rVV10+SOC gives CrAu3 (Pm-3m) a net moment of 1.12 μB per atom.
optB88-vdW gives MnFePt (Imm2) (remark: not the ground state) a net moment of 1.90 μB per atom.